Hf3Ti3C2N3 in Cm | DFT-PBEsol | E_f -1.45 eV per atom
Lu4O2NH5 in P-42m | DFT-r2SCAN | E_f -1.75 eV per atom
lithium vanadium fluoride (LiVF6) in R3 | r2SCAN+U+rVV10 | E_f -2.88 eV per atom
Sr14Ni7O27 in Immm | DFT-r2SCAN | E_f -2.23 eV per atom
Ti8C7N in P4332 | DFT-r2SCAN | E_f -1.12 eV per atom
Ca6Zr7Tc(BO3)14 in R-3 | DFT-r2SCAN | E_f -3.06 eV per atom
thorium manganese silicide (Th3MnSi5) in Imma | DFT-r2SCAN | E_f -0.66 eV per atom
scandium iridium arsenide (ScIr5As) in P4/mmm | DFT-r2SCAN | E_f -0.36 eV per atom
Tl2Ba2HfNb2O10 in Cmcm | DFT-r2SCAN | E_f -2.85 eV per atom
Ge20Si3 in Pm-3n | DFT-r2SCAN | E_f 0.06 eV per atom
InSe in C2/c, no spin | r2SCAN+rVV10 | E_f -0.53 eV per atom; vs experiment: InSe (rhombohedral, R3m): formation enthalpy -118 kJ/mol (298 K)
Ni8Ge8Te7SeO48 in P312 | r2SCAN+U | E_f -1.40 eV per atom
sodium tantalum selenide (NaTaSe2) in P-6m2 | r2SCAN+rVV10 | E_f -1.07 eV per atom
hafnium titanium nitride (Hf6Ti2N9) in Immm | DFT-r2SCAN | E_f -1.90 eV per atom
lithium bismuth sulfide (Li7BiS2) in C2/m | r2SCAN+rVV10 | E_f -1.08 eV per atom
Ti3O4 in Pm-3m | r2SCAN+rVV10 | E_f -3.03 eV per atom
hafnium bromide (HfBr3) in P63/mcm | r2SCAN+rVV10 | E_f -1.48 eV per atom
HgCd2SiO5 in P4/nmm | DFT-r2SCAN | E_f -1.65 eV per atom
CsSc6Fe2Os2Te2 in P4/mmm | DFT-r2SCAN | E_f -0.64 eV per atom
BiMoO4Cl in C2/m | r2SCAN+D4 | E_f -1.76 eV per atom
gadolinium indium aluminum fluoride (GdIn12Al3F24) in Fmmm | HSEsol | E_f -2.47 eV per atom
Mn23O42(AsO4)2 in R-3 | r2SCAN+U+rVV10 | E_f -1.72 eV per atom
scandium titanium antimonide (ScTiSb) in P63/mmc | r2SCAN+rVV10 | E_f -0.59 eV per atom
Hf3GeSi2O12 in I41/a | DFT-r2SCAN | E_f -3.19 eV per atom
hexagonal GaTe in P63/mmc | HSE06+D3 | E_f -0.40 eV per atom; vs experiment: GaTe (C2/m): formation enthalpy -78 kJ/mol (298 K, calorimetry)
Sr3BiCuTi3O12 in Cc | DFT-r2SCAN | E_f -2.80 eV per atom
TiNi in Pnma | DFT-r2SCAN | E_f -0.40 eV per atom; vs experiment: TiNi (phase not stated): formation enthalpy -15.9 kcal/mol (298 K)
silver chromium selenide (AgCrSe2) in R3m | DFT-r2SCAN | E_f -0.58 eV per atom
magnesium mercury tin arsenide (MgHgSn2As4) in I-4 | r2SCAN+rVV10 | E_f -0.22 eV per atom
barium magnesium copper phosphide (Ba2Mg2CuP3) in P63/mmc | r2SCAN+rVV10 | E_f -1.04 eV per atom
D03 Ta3W | DFT-r2SCAN | E_f -0.04 eV per atom
Mg-Pd-In compound MgPd2In2 in P-3m1 | DFT-r2SCAN | E_f -0.62 eV per atom